DFT results

Ti4PtNiAl6 [Imm2] / HSE06 / cell volume per atom: 15 Å³ per atom
TaNiPt [C2/m], at 6 GPa / r²SCAN / cell volume per atom: 14 Å³ per atom
Pu4BiPb3 [Pm-3m] / rVV10 (remark: not the ground state) / cell volume per atom: 34 Å³ per atom
Ag2SnBiTe4 [Imma], Imma order with 46% unlike pairs / r²SCAN / ρ_calc: 7.624 g/cm³ / ⟨d_NN⟩: 3.024 Å / lattice constant a: 8.643 Å / b lattice parameter: 8.663 Å / c-axis length: 12.26 Å